## HfZr3In4N8 in I4mm
PET-MAD-S 1.6 (machine-learned potential) results
bulk modulus: 196 GPa

## SrRh2As2 in P2_1/c
GGA-PBEsol results
bulk modulus: 79 GPa